## GaSe (0001) (P6_3/mmc) on top of Cu2CdSiS4 (010)
r2SCAN+rVV10 with HSE06 band edges results
valence offset (film less substrate): 0.41 eV
conduction offset (film less substrate): -0.15 eV

## Li2CeP2 (10-11) on top of AlP (100)
r2SCAN+rVV10 with HSE06 band edges results
valence offset (film less substrate): 0.14 eV
conduction offset (film less substrate): -0.69 eV

## cubic LaAlO3 (110) on top of OsAs2 (010)
r2SCAN+rVV10 with HSE06 band edges results
valence offset (film less substrate): -2.25 eV
conduction offset (film less substrate): 1.36 eV

## InGaP2 (001) [zincblende (100)] on top of ZnSe (100), lattice match 2
r2SCAN+rVV10 with dielectric-dependent hybrid r2SCAN band edges results
remark: not checked against measurements
valence offset (film less substrate): 0.32 eV
conduction offset (film less substrate): -0.53 eV

## InGaP2 (112) [zincblende (110)] on top of trigonal Si3N4 (10-10)
r2SCAN+rVV10 with HSE06 band edges results
valence offset (film less substrate): 1.63 eV
conduction offset (film less substrate): -2.73 eV

## tetragonal PbTiO3 (100) on top of Sb2Se3 (100)
r2SCAN+rVV10 with HSE06 band edges results
valence offset (film less substrate): -0.42 eV
conduction offset (film less substrate): 1.09 eV

## P42/nmc ZrO2(001) on I-42d SiO2(110)
r2SCAN+rVV10 with HSE06 band edges results
valence offset (film less substrate): 0.82 eV
conduction offset (film less substrate): -1.31 eV

## F-43m BP(110) on R-3m NaN3(01-12)
r2SCAN+rVV10 with HSE06 band edges results
valence offset (film less substrate): 2.17 eV
conduction offset (film less substrate): -1.11 eV

## R-3c Al2O3(0001) on Fm-3m GeTe(111)
r2SCAN+rVV10 with HSE06 band edges results
valence offset (film less substrate): -3.64 eV
conduction offset (film less substrate): 4.27 eV

## Bi2Te2S (0001) on top of MgAl2Se4 (0001)
r2SCAN+rVV10 with HSE06 band edges results
valence offset (film less substrate): 0.00 eV

## Cmc21 Gd3GaO6(110) on R-3m KHoS2(0001)
r2SCAN+rVV10 with HSE06 band edges results
remark: 4f levels left out
valence offset (film less substrate): -2.29 eV
conduction offset (film less substrate): -0.15 eV

## rhombohedral GeTe (11-20) on top of Y2O3 (110)
r2SCAN+rVV10 with HSE06 band edges results
valence offset (film less substrate): 3.31 eV
conduction offset (film less substrate): -1.66 eV

## Pnma BaCu2S2(101) on P-3m1 La2O2Se(0001)
r2SCAN+rVV10 with HSE06 band edges results
valence offset (film less substrate): 1.28 eV
conduction offset (film less substrate): 0.05 eV

## Ag2BaSnSe4 (010) on top of Mg2Sn (111)
r2SCAN+rVV10 with HSE06 band edges results
valence offset (film less substrate): -0.94 eV
conduction offset (film less substrate): -0.10 eV

## P2/c ScTaO4(010) on Fm-3m PbTe(111)
r2SCAN+rVV10 with HSE06 band edges results
valence offset (film less substrate): -3.34 eV

## AgGaSe2 (103) on top of CuInSe2 (103), lattice match 2
r2SCAN+rVV10 results
remark: not checked against measurements
valence offset (film less substrate): -0.52 eV
conduction offset (film less substrate): 0.29 eV